Calculated properties

- V$_{3}$W$_{3}$Cr$_{2}$ (No. 71): DFT (r2SCAN) calculated E$_{gap}$ with SO coupling 0.00 eV
- Ni$_{2}$Pd$_{9}$Bi (No. 123): DFT (r2SCAN) calculated E$_{gap}$ with SO coupling 0.00 eV